Task: estimate the DFT (r2SCAN) result for Tl at the fcc Au Σ9 (221)[1-10] symmetric tilt GB (one solute atom per 0.77 nm²) (remark: this method missed its lab check).
Answer: E_seg at the most favorable segregation site, relative to a substitutional site in bulk Au (negative if bound) -0.42 eV